Relaxed structures from a DFT study of Co(Me-amd)2 adsorbed on Si-terminated CoSi2(111) precovered with 5.4 CH3 per nm²

They can include metastable forms and reference structures, such as a clean host or a free molecule. Learned potentials proposed many of the starting structures, and made any amorphous part.

A slab (C16Co49H42N4Si96), relaxed in rev-vdW-DF2 with the first 72 atoms held:
207
Lattice="13.1029 0 0 -6.5515 11.3475 0 0 0 27.5" pbc="T T F"
Si 4.368 0 6
Si 10.919 0 6
Si 1.092 1.891 6
Si 7.643 1.891 6
Si -2.184 3.783 6
Si 4.368 3.783 6
Si 1.092 5.674 6
Si 7.643 5.674 6
Si -2.184 7.565 6
Si 4.368 7.565 6
Si -5.46 9.456 6
Si 1.092 9.456 6
Co 2.184 0 6.772
Co 8.735 0 6.772
Co -1.092 1.891 6.772
Co 5.46 1.891 6.772
Co 2.184 3.783 6.772
Co 8.735 3.783 6.772
Co -1.092 5.674 6.772
Co 5.459 5.674 6.772
Co -4.368 7.565 6.772
Co 2.184 7.565 6.772
Co -1.092 9.456 6.772
Co 5.459 9.456 6.772
Si 0 0 7.544
Si 6.551 0 7.544
Si 3.276 1.891 7.544
Si 9.827 1.891 7.544
Si 0 3.783 7.544
Si 6.551 3.783 7.544
Si -3.276 5.674 7.544
Si 3.276 5.674 7.544
Si 0 7.565 7.544
Si 6.551 7.565 7.544
Si -3.276 9.456 7.544
Si 3.276 9.456 7.544
Si 2.184 0 9.088
Si 8.735 0 9.088
Si -1.092 1.891 9.088
Si 5.46 1.891 9.088
Si 2.184 3.783 9.088
Si 8.735 3.783 9.088
Si -1.092 5.674 9.088
Si 5.459 5.674 9.088
Si -4.368 7.565 9.088
Si 2.184 7.565 9.088
Si -1.092 9.456 9.088
Si 5.459 9.456 9.088
Co 0 0 9.861
Co 6.551 0 9.861
Co 3.276 1.891 9.861
Co 9.827 1.891 9.861
Co 0 3.783 9.861
Co 6.551 3.783 9.861
Co -3.276 5.674 9.861
Co 3.276 5.674 9.861
Co 0 7.565 9.861
Co 6.551 7.565 9.861
Co -3.276 9.456 9.861
Co 3.276 9.456 9.861
Si 4.368 0 10.633
Si 10.919 0 10.633
Si 1.092 1.891 10.633
Si 7.643 1.891 10.633
Si -2.184 3.783 10.633
Si 4.368 3.783 10.633
Si 1.092 5.674 10.633
Si 7.643 5.674 10.633
Si -2.184 7.565 10.633
Si 4.368 7.565 10.633
Si -5.46 9.456 10.633
Si 1.092 9.456 10.633
Si 3.249 1.889 12.127
Si 9.802 1.88 12.148
Si -0.032 3.771 12.137
Si 6.551 3.788 12.132
Si 3.25 5.676 12.132
Si 9.817 5.665 12.14
Si -0.023 7.557 12.146
Si 6.526 7.561 12.13
Si -3.297 9.431 12.13
Si 3.245 9.461 12.148
Si 0 11.339 12.129
Si 6.513 11.341 12.14
Co 1.051 1.879 13.01
Co 7.623 1.881 13.038
Co 4.339 3.786 13.002
Co 10.895 3.767 13.033
Co 1.06 5.661 13.014
Co 7.625 5.684 13.023
Co -2.206 7.556 13.047
Co 4.322 7.567 13.013
Co 7.6 9.443 13.015
Co 1.047 9.463 13.019
Co -2.218 11.328 12.958
Co 4.318 11.344 13.032
Si 5.451 1.913 13.495
Si 2.169 3.779 13.524
Si 8.724 3.787 13.55
Si 5.451 5.684 13.518
Si 2.156 7.569 13.545
Si 5.432 9.46 13.545
Si -4.384 11.339 13.517
Si 11.998 1.872 13.582
Si -1.102 5.661 13.561
Si -4.366 7.562 13.559
Si -1.101 9.411 13.608
Si 2.169 11.332 13.628
Si 5.239 0.024 15.004
Si 1.882 1.891 15.229
Si 5.256 3.801 15.242
Si -4.661 9.458 15.218
Si 8.498 1.904 15.334
Si -1.337 3.745 15.323
Si 1.943 5.639 15.289
Si 8.517 5.723 15.326
Si -1.311 7.533 15.342
Si 5.174 7.557 15.281
Si 1.806 9.425 15.374
Si 5.098 11.313 15.356
Co 3.03 0.013 15.603
Co 6.336 1.879 15.584
Co 3.075 3.749 15.593
Co 9.593 3.806 15.597
Co -0.214 5.639 15.612
Co 6.337 5.693 15.568
Co 2.998 7.558 15.607
Co 6.295 9.454 15.618
Co -0.256 1.813 15.691
Co -3.467 7.651 15.661
Co -0.359 9.497 15.84
Co 2.927 11.305 15.783
Si 4.078 1.933 16.462
Si 0.874 3.762 16.617
Si 7.407 3.802 16.594
Si -2.404 5.666 16.615
Si 4.146 5.66 16.588
Si 7.401 7.569 16.617
Si -5.629 11.274 16.575
Si 10.655 1.916 16.658
Si 0.853 7.507 16.657
Si 4.129 9.376 16.65
Si 7.373 0.018 16.937
Si -2.74 9.595 16.872
Co 5.083 0.123 17.18
N -5.376 11.084 18.417
H -0.187 1.291 18.478
C 10.558 2.178 18.54
C 7.225 3.721 18.487
C 1.013 3.795 18.52
C 4.08 5.501 18.491
C -2.389 5.616 18.518
C 7.433 7.395 18.522
H 5.023 8.104 18.538
C 4.349 8.966 18.502
C 0.778 7.605 18.565
N -3.488 9.642 18.623
H 6.159 3.797 18.748
H 3.034 10.932 18.668
N 7.6 0.109 18.782
H 9.528 2.427 18.822
H 11.194 3.029 18.812
H 1.773 3.068 18.848
H 4.084 4.434 18.759
H 6.775 6.572 18.828
H 8.455 7.148 18.841
H 7.593 2.753 18.851
H 1.324 4.794 18.852
H -1.532 5.026 18.87
H 9.793 5.166 18.914
H 3.157 5.943 18.887
H -2.287 6.626 18.923
H -0.095 7.059 18.947
H 0.705 8.659 18.873
N 5.364 0.593 19.023
H 0.061 3.551 19.01
H 7.768 4.53 18.997
H 4.927 5.994 18.985
H 1.677 7.17 19.024
H 7.107 8.309 19.032
H -1.668 8.697 19.006
H 3.404 8.674 18.975
H 10.877 1.306 19.115
H 4.806 9.782 19.081
C -4.533 10.304 19.132
C 0.243 0.57 19.181
H 3.359 1.139 19.195
C 2.276 11.055 19.445
C 6.559 0.498 19.567
C -2.553 9.02 19.57
H 5.971 11.331 19.621
C 4.282 1.219 19.78
H 0.749 1.129 19.983
H 4.476 2.293 19.956
H 2.152 10.097 19.98
H -2.99 8.142 20.071
H 9.187 0.458 20.163
H -2.206 9.736 20.331
C -4.811 10.183 20.614
H 4.115 0.739 20.761
H 7.211 10.143 20.795
C 6.835 0.819 21.012
H -4.37 9.277 21.036
H 7.625 1.582 21.095
H -4.418 11.047 21.174
H 5.949 1.198 21.527
H 0.64 11.274 21.55

A slab (C16Co49H42N4Si96), relaxed in rev-vdW-DF2 with the first 72 atoms held:
207
Lattice="13.1029 0 0 -6.5515 11.3475 0 0 0 27.5" pbc="T T F"
Si 4.368 0 6
Si 10.919 0 6
Si 1.092 1.891 6
Si 7.643 1.891 6
Si -2.184 3.783 6
Si 4.368 3.783 6
Si 1.092 5.674 6
Si 7.643 5.674 6
Si -2.184 7.565 6
Si 4.368 7.565 6
Si -5.46 9.456 6
Si 1.092 9.456 6
Co 2.184 0 6.772
Co 8.735 0 6.772
Co -1.092 1.891 6.772
Co 5.46 1.891 6.772
Co 2.184 3.783 6.772
Co 8.735 3.783 6.772
Co -1.092 5.674 6.772
Co 5.459 5.674 6.772
Co -4.368 7.565 6.772
Co 2.184 7.565 6.772
Co -1.092 9.456 6.772
Co 5.459 9.456 6.772
Si 0 0 7.544
Si 6.551 0 7.544
Si 3.276 1.891 7.544
Si 9.827 1.891 7.544
Si 0 3.783 7.544
Si 6.551 3.783 7.544
Si -3.276 5.674 7.544
Si 3.276 5.674 7.544
Si 0 7.565 7.544
Si 6.551 7.565 7.544
Si -3.276 9.456 7.544
Si 3.276 9.456 7.544
Si 2.184 0 9.088
Si 8.735 0 9.088
Si -1.092 1.891 9.088
Si 5.46 1.891 9.088
Si 2.184 3.783 9.088
Si 8.735 3.783 9.088
Si -1.092 5.674 9.088
Si 5.459 5.674 9.088
Si -4.368 7.565 9.088
Si 2.184 7.565 9.088
Si -1.092 9.456 9.088
Si 5.459 9.456 9.088
Co 0 0 9.861
Co 6.551 0 9.861
Co 3.276 1.891 9.861
Co 9.827 1.891 9.861
Co 0 3.783 9.861
Co 6.551 3.783 9.861
Co -3.276 5.674 9.861
Co 3.276 5.674 9.861
Co 0 7.565 9.861
Co 6.551 7.565 9.861
Co -3.276 9.456 9.861
Co 3.276 9.456 9.861
Si 4.368 0 10.633
Si 10.919 0 10.633
Si 1.092 1.891 10.633
Si 7.643 1.891 10.633
Si -2.184 3.783 10.633
Si 4.368 3.783 10.633
Si 1.092 5.674 10.633
Si 7.643 5.674 10.633
Si -2.184 7.565 10.633
Si 4.368 7.565 10.633
Si -5.46 9.456 10.633
Si 1.092 9.456 10.633
Si 3.278 1.874 12.123
Si 9.806 1.873 12.141
Si -0.044 3.778 12.132
Si 6.519 3.779 12.138
Si 3.266 5.694 12.137
Si 9.805 5.663 12.134
Si -0.023 7.561 12.132
Si 6.536 7.582 12.146
Si -3.296 9.445 12.145
Si 3.258 9.45 12.139
Si -0.023 11.331 12.142
Si 6.511 11.318 12.136
Co 1.047 1.865 12.914
Co 7.587 1.882 13.001
Co 4.327 3.782 13.017
Co 10.881 3.758 13.028
Co 1.058 5.684 13.006
Co 7.614 5.678 13.003
Co -2.214 7.552 13.02
Co 1.066 9.434 13.027
Co -2.218 11.344 13.026
Co 4.326 11.332 13.046
Co 4.356 7.585 13.059
Co 7.623 9.464 13.071
Si 8.702 -0.001 13.538
Si 2.153 3.79 13.469
Si 8.703 3.771 13.525
Si -1.112 5.661 13.535
Si 5.455 5.691 13.543
Si -1.104 9.45 13.546
Si 5.438 1.879 13.577
Si 12.009 1.866 13.59
Si 2.191 7.565 13.565
Si 8.724 7.568 13.553
Si 5.47 9.468 13.618
Si -4.366 11.323 13.579
Si 1.808 1.892 14.993
Si 5.216 3.798 15.218
Si 1.949 5.676 15.228
Si 8.361 1.887 15.316
Si -1.41 3.752 15.269
Si 8.475 5.681 15.278
Si -1.336 7.526 15.294
Si 1.935 9.42 15.319
Si -1.383 11.285 15.324
Si 5.14 11.34 15.334
Si 5.252 7.611 15.375
Si -4.577 9.506 15.379
Co 9.525 0.014 15.603
Co 3.02 3.741 15.568
Co 9.539 3.764 15.588
Co -0.219 5.627 15.607
Co 6.303 5.673 15.617
Co -3.499 7.578 15.601
Co -0.236 9.417 15.604
Co -0.322 1.864 15.735
Co 6.173 1.872 15.725
Co 3.077 7.518 15.669
Co 6.363 9.521 15.74
Co 3.01 0.118 15.754
Si 0.792 3.819 16.478
Si 10.601 1.898 16.637
Si 7.392 3.787 16.629
Si 4.138 5.555 16.559
Si -2.433 5.654 16.595
Si 0.85 7.534 16.617
Si 7.457 7.529 16.633
Si -2.399 9.435 16.637
Si 4.09 9.483 16.646
Si 0.829 11.312 16.621
Si 0.826 0.035 16.933
Si 4.171 2.231 16.919
Co 1.908 2.053 17.167
N 4.153 5.265 18.405
H 3.46 7.213 18.438
C 10.703 1.966 18.539
C 7.509 3.663 18.535
C -2.282 5.608 18.499
H 8.093 6.127 18.532
C 7.668 7.135 18.488
C 0.699 7.433 18.517
C -2.51 9.532 18.543
C 3.853 9.692 18.522
C 0.788 11.247 18.523
N 4.48 2.918 18.66
H 6.583 9.261 18.662
H 11.086 2.951 18.842
H 8.552 3.806 18.845
H -1.389 5.022 18.765
H -0.323 7.697 18.82
H 2.792 9.557 18.762
H -3.392 10.127 18.825
H 4.134 10.711 18.812
N -5.889 11.217 18.778
H 6.383 0.289 18.882
H 11.417 1.205 18.883
H 7.193 2.662 18.858
H 0.905 6.406 18.855
H -2.155 6.619 18.906
H 0.881 10.212 18.877
H 8.15 0.497 18.964
H 9.734 1.801 19.033
N 1.396 2.039 19.021
H 6.893 4.416 19.04
H 9.945 5.156 18.983
H 6.718 7.127 19.043
H 8.367 7.82 18.981
H 1.392 8.117 19.028
H -2.604 8.533 18.992
H -1.611 10.01 18.957
H 4.352 0.881 19.089
C 4.423 4.163 19.144
H 4.437 8.985 19.117
H 1.887 4.061 19.174
C 3.879 6.496 19.152
C 6.865 9.973 19.441
C 0.862 0.965 19.562
C 4.556 1.816 19.628
H 4.791 6.936 19.588
C 1.376 3.296 19.768
H 0.342 3.644 19.948
H 3.142 6.337 19.954
H -5.384 9.565 20.009
H 5.548 1.742 20.098
H 6.015 10.087 20.129
H 3.789 1.907 20.412
C 4.678 4.376 20.619
H 1.884 3.219 20.746
H 5.248 5.3 20.777
C 0.438 0.898 21.007
H 12.461 0.695 21.087
H 5.253 3.554 21.052
H 3.738 4.472 21.187
H 0.959 0.079 21.527
H 0.645 1.828 21.541

A slab (C16Co49H42N4Si96), relaxed in rev-vdW-DF2 with the first 72 atoms held:
207
Lattice="13.1029 0 0 -6.5515 11.3475 0 0 0 27.5" pbc="T T F"
Si 4.368 0 6
Si 10.919 0 6
Si 1.092 1.891 6
Si 7.643 1.891 6
Si -2.184 3.783 6
Si 4.368 3.783 6
Si 1.092 5.674 6
Si 7.643 5.674 6
Si -2.184 7.565 6
Si 4.368 7.565 6
Si -5.46 9.456 6
Si 1.092 9.456 6
Co 2.184 0 6.772
Co 8.735 0 6.772
Co -1.092 1.891 6.772
Co 5.46 1.891 6.772
Co 2.184 3.783 6.772
Co 8.735 3.783 6.772
Co -1.092 5.674 6.772
Co 5.459 5.674 6.772
Co -4.368 7.565 6.772
Co 2.184 7.565 6.772
Co -1.092 9.456 6.772
Co 5.459 9.456 6.772
Si 0 0 7.544
Si 6.551 0 7.544
Si 3.276 1.891 7.544
Si 9.827 1.891 7.544
Si 0 3.783 7.544
Si 6.551 3.783 7.544
Si -3.276 5.674 7.544
Si 3.276 5.674 7.544
Si 0 7.565 7.544
Si 6.551 7.565 7.544
Si -3.276 9.456 7.544
Si 3.276 9.456 7.544
Si 2.184 0 9.088
Si 8.735 0 9.088
Si -1.092 1.891 9.088
Si 5.46 1.891 9.088
Si 2.184 3.783 9.088
Si 8.735 3.783 9.088
Si -1.092 5.674 9.088
Si 5.459 5.674 9.088
Si -4.368 7.565 9.088
Si 2.184 7.565 9.088
Si -1.092 9.456 9.088
Si 5.459 9.456 9.088
Co 0 0 9.861
Co 6.551 0 9.861
Co 3.276 1.891 9.861
Co 9.827 1.891 9.861
Co 0 3.783 9.861
Co 6.551 3.783 9.861
Co -3.276 5.674 9.861
Co 3.276 5.674 9.861
Co 0 7.565 9.861
Co 6.551 7.565 9.861
Co -3.276 9.456 9.861
Co 3.276 9.456 9.861
Si 4.368 0 10.633
Si 10.919 0 10.633
Si 1.092 1.891 10.633
Si 7.643 1.891 10.633
Si -2.184 3.783 10.633
Si 4.368 3.783 10.633
Si 1.092 5.674 10.633
Si 7.643 5.674 10.633
Si -2.184 7.565 10.633
Si 4.368 7.565 10.633
Si -5.46 9.456 10.633
Si 1.092 9.456 10.633
Si 6.526 -0.001 12.128
Si 3.253 1.898 12.135
Si 9.805 1.894 12.143
Si -0.027 3.793 12.145
Si 6.536 3.781 12.128
Si 3.249 5.677 12.132
Si 9.811 5.662 12.143
Si 6.538 7.543 12.129
Si -0.03 7.559 12.138
Si -3.291 9.435 12.137
Si 3.249 9.45 12.13
Si 6.529 11.34 12.146
Co 1.054 1.901 13.006
Co 7.609 1.899 13.023
Co 4.33 3.791 13.001
Co 10.896 3.779 13.04
Co 1.052 5.681 13.018
Co 7.625 5.655 13.035
Co -2.21 7.544 13.043
Co 4.335 7.562 13.01
Co 7.623 9.428 13.008
Co 1.05 9.454 13.01
Co -2.222 11.345 12.987
Co 4.334 11.34 13.023
Si 2.167 -0.001 13.508
Si 5.429 1.896 13.514
Si 2.171 3.801 13.546
Si 5.449 5.673 13.517
Si 2.169 7.566 13.531
Si 5.453 9.437 13.521
Si -1.117 9.453 13.532
Si 2.155 11.339 13.523
Si 12.005 1.889 13.569
Si 8.736 3.78 13.586
Si -1.093 5.678 13.6
Si 8.736 7.536 13.562
Si 8.404 1.869 15.244
Si -4.587 9.408 15.246
Si 5.195 11.296 15.213
Si 5.164 0.005 15.257
Si 1.912 1.945 15.264
Si -1.335 3.797 15.255
Si 5.174 3.802 15.283
Si 1.898 5.695 15.324
Si 8.509 5.651 15.33
Si 5.208 7.545 15.274
Si -1.331 7.565 15.349
Si 1.892 9.413 15.283
Co 2.986 0.024 15.585
Co 6.262 1.899 15.582
Co 3.007 3.829 15.637
Co 6.343 5.67 15.56
Co 3.044 7.552 15.593
Co 6.337 9.437 15.608
Co -0.263 9.478 15.593
Co 3.017 11.289 15.608
Co -0.26 1.897 15.728
Co 9.6 3.746 15.717
Co -0.249 5.675 15.732
Co -3.484 7.542 15.654
Si 10.515 1.721 16.427
Si -5.708 11.319 16.38
Si 7.368 0.002 16.59
Si 4.114 1.919 16.58
Si 7.364 3.774 16.601
Si 4.181 5.698 16.623
Si 7.418 7.56 16.61
Si 4.125 9.421 16.599
Si -2.425 9.521 16.609
Si 0.819 3.795 16.71
Si -2.418 5.591 16.74
Si 0.865 7.611 16.65
Co -1.56 3.106 17.6
H -1.752 7.678 18.318
C 7.444 0.09 18.489
C 3.986 2.013 18.482
C 7.237 3.772 18.492
C 4.51 5.794 18.505
C 7.419 7.744 18.507
C 0.851 7.845 18.55
C 4.125 9.342 18.51
C -2.461 10.027 18.456
H -2.201 11.087 18.466
N 1.013 3.735 18.567
H 1.959 5.574 18.556
N -2.569 5.807 18.557
H 5.504 6.226 18.644
H 11.46 0.334 18.721
H 7.984 1.001 18.78
H 3.128 1.421 18.822
N -0.462 2.035 18.794
H 3.817 3.059 18.763
H 6.206 3.571 18.807
H 3.867 8.329 18.835
H 8.023 8.63 18.751
H 0.342 8.786 18.791
H 6.441 0.121 18.939
H 7.883 2.991 18.905
H 7.546 4.747 18.897
H 6.412 7.913 18.908
H 5.121 9.573 18.906
H -3.476 9.936 18.874
H 3.398 10.042 18.944
H 1.428 10.573 18.903
H 4.892 1.658 18.993
H 4.523 4.799 18.963
H 3.784 6.41 19.049
H 7.855 6.862 19.001
H 0.32 7.027 19.046
H 1.871 7.894 18.953
H -6.48 11.344 19.009
C -2.313 7.138 19.079
H -1.75 9.506 19.108
C 12.346 0.692 19.249
N 10.484 3.58 19.151
C 0.585 2.658 19.27
C 1.683 4.803 19.279
H -3.23 7.701 19.291
C 10.254 4.834 19.459
H 10.018 1.592 19.609
H 2.599 4.471 19.787
H 1.014 5.257 20.031
H -1.69 7.101 19.987
C 10.094 2.558 20.115
H 12.154 0.634 20.335
H 1.52 1.134 20.461
C 1.258 2.2 20.537
H 9.118 2.764 20.578
H 2.173 2.757 20.755
C 9.696 5.214 20.81
H 10.837 2.464 20.928
H -3.605 6.285 20.892
H 8.749 4.684 20.988
H 0.569 2.302 21.392
H -2.717 4.922 21.618

A slab (C16Co49H42N4Si96), relaxed in rev-vdW-DF2 with the first 72 atoms held:
207
Lattice="13.1029 0 0 -6.5515 11.3475 0 0 0 30" pbc="T T F"
Si 4.368 0 6
Si 10.919 0 6
Si 1.092 1.891 6
Si 7.643 1.891 6
Si -2.184 3.783 6
Si 4.368 3.783 6
Si 1.092 5.674 6
Si 7.643 5.674 6
Si -2.184 7.565 6
Si 4.368 7.565 6
Si -5.46 9.456 6
Si 1.092 9.456 6
Co 2.184 0 6.772
Co 8.735 0 6.772
Co -1.092 1.891 6.772
Co 5.46 1.891 6.772
Co 2.184 3.783 6.772
Co 8.735 3.783 6.772
Co -1.092 5.674 6.772
Co 5.459 5.674 6.772
Co -4.368 7.565 6.772
Co 2.184 7.565 6.772
Co -1.092 9.456 6.772
Co 5.459 9.456 6.772
Si 0 0 7.544
Si 6.551 0 7.544
Si 3.276 1.891 7.544
Si 9.827 1.891 7.544
Si 0 3.783 7.544
Si 6.551 3.783 7.544
Si -3.276 5.674 7.544
Si 3.276 5.674 7.544
Si 0 7.565 7.544
Si 6.551 7.565 7.544
Si -3.276 9.456 7.544
Si 3.276 9.456 7.544
Si 2.184 0 9.088
Si 8.735 0 9.088
Si -1.092 1.891 9.088
Si 5.46 1.891 9.088
Si 2.184 3.783 9.088
Si 8.735 3.783 9.088
Si -1.092 5.674 9.088
Si 5.459 5.674 9.088
Si -4.368 7.565 9.088
Si 2.184 7.565 9.088
Si -1.092 9.456 9.088
Si 5.459 9.456 9.088
Co 0 0 9.861
Co 6.551 0 9.861
Co 3.276 1.891 9.861
Co 9.827 1.891 9.861
Co 0 3.783 9.861
Co 6.551 3.783 9.861
Co -3.276 5.674 9.861
Co 3.276 5.674 9.861
Co 0 7.565 9.861
Co 6.551 7.565 9.861
Co -3.276 9.456 9.861
Co 3.276 9.456 9.861
Si 4.368 0 10.633
Si 10.919 0 10.633
Si 1.092 1.891 10.633
Si 7.643 1.891 10.633
Si -2.184 3.783 10.633
Si 4.368 3.783 10.633
Si 1.092 5.674 10.633
Si 7.643 5.674 10.633
Si -2.184 7.565 10.633
Si 4.368 7.565 10.633
Si -5.46 9.456 10.633
Si 1.092 9.456 10.633
Si 3.249 1.889 12.127
Si 9.801 1.88 12.148
Si -0.032 3.771 12.137
Si 6.551 3.789 12.132
Si 3.25 5.676 12.132
Si 9.816 5.665 12.14
Si -0.023 7.558 12.146
Si 6.525 7.561 12.13
Si -3.297 9.431 12.13
Si 3.245 9.461 12.148
Si 0 11.339 12.129
Si 6.512 11.341 12.14
Co 1.05 1.879 13.01
Co 7.622 1.881 13.038
Co 4.339 3.786 13.002
Co 10.894 3.768 13.033
Co 1.059 5.662 13.013
Co 7.625 5.685 13.023
Co -2.206 7.557 13.047
Co 4.322 7.567 13.013
Co 7.599 9.443 13.015
Co 1.047 9.463 13.018
Co -2.219 11.328 12.958
Co 4.317 11.344 13.032
Si 5.451 1.913 13.495
Si 2.169 3.779 13.524
Si 8.723 3.788 13.55
Si 5.45 5.685 13.518
Si 2.155 7.57 13.545
Si 5.432 9.46 13.545
Si -4.384 11.339 13.518
Si 11.998 1.872 13.582
Si -1.103 5.661 13.561
Si -4.366 7.562 13.559
Si -1.101 9.411 13.609
Si 2.169 11.332 13.629
Si 5.237 0.024 15.004
Si 1.881 1.892 15.229
Si 5.255 3.802 15.241
Si -4.662 9.459 15.218
Si 8.498 1.905 15.334
Si -1.338 3.745 15.323
Si 1.942 5.64 15.289
Si 8.516 5.724 15.326
Si -1.312 7.533 15.342
Si 5.173 7.557 15.281
Si 1.804 9.425 15.374
Si 5.096 11.314 15.356
Co 3.028 0.013 15.604
Co 6.335 1.879 15.584
Co 3.074 3.749 15.593
Co 9.592 3.807 15.598
Co -0.214 5.639 15.612
Co 6.335 5.694 15.568
Co 2.997 7.559 15.607
Co 6.293 9.455 15.619
Co -0.258 1.814 15.691
Co -3.468 7.652 15.662
Co -0.362 9.498 15.841
Co 2.925 11.306 15.784
Si 4.077 1.934 16.462
Si 0.873 3.763 16.616
Si 7.406 3.802 16.594
Si -2.405 5.667 16.615
Si 4.145 5.661 16.588
Si 7.399 7.569 16.616
Si -5.631 11.275 16.575
Si 10.654 1.917 16.658
Si 0.852 7.508 16.657
Si 4.127 9.377 16.65
Si 7.372 0.019 16.938
Si -2.743 9.596 16.874
Co 5.081 0.124 17.181
N -5.38 11.086 18.417
H -0.19 1.294 18.476
C 10.557 2.183 18.539
C 7.223 3.722 18.487
C 1.013 3.796 18.519
C 4.078 5.501 18.491
C -2.389 5.619 18.518
C 7.431 7.395 18.521
H 5.018 8.105 18.54
C 4.346 8.968 18.502
C 0.776 7.607 18.565
N -3.492 9.644 18.625
H 6.158 3.8 18.748
H 3.033 10.939 18.67
N 7.598 0.111 18.783
H 9.526 2.433 18.821
H 11.193 3.033 18.81
H 1.772 3.069 18.848
H 4.082 4.434 18.758
H 6.772 6.572 18.827
H 8.452 7.149 18.841
H 7.589 2.752 18.851
H 1.323 4.795 18.852
H -1.532 5.03 18.87
H 9.793 5.168 18.915
H 3.155 5.944 18.886
H -2.288 6.629 18.922
H -0.098 7.061 18.947
H 0.703 8.662 18.873
N 5.361 0.595 19.024
H 0.06 3.552 19.01
H 7.768 4.529 18.998
H 4.925 5.994 18.985
H 1.675 7.171 19.025
H 7.104 8.309 19.031
H -1.672 8.701 19.012
H 3.4 8.679 18.975
H 10.874 1.311 19.117
H 4.804 9.784 19.081
C -4.537 10.306 19.134
C 0.239 0.573 19.18
H 3.356 1.142 19.195
C 2.274 11.06 19.447
C 6.556 0.499 19.568
C -2.559 9.022 19.574
H 5.965 11.335 19.619
C 4.279 1.22 19.781
H 0.744 1.131 19.983
H 4.474 2.293 19.96
H 2.152 10.102 19.981
H -2.995 8.143 20.072
H 9.183 0.465 20.164
H -2.215 9.737 20.336
C -4.818 10.186 20.615
H 4.109 0.737 20.76
H 7.204 10.146 20.795
C 6.831 0.819 21.015
H -4.377 9.28 21.038
H 7.615 1.587 21.099
H -4.425 11.05 21.175
H 5.942 1.189 21.53
H 0.642 11.274 21.548
